First-principles data

Crystal	Symmetry	Theory	Transverse speed of sound in a polycrystal [km/s]	Elastic Debye temperature [K]
GaAl₂Ag₃Sc₃Li₃	Imm2, No. 44	PBEsol	3.163	411.6
Lu2Sn2O7	C2/m	HISS	2.512	338.6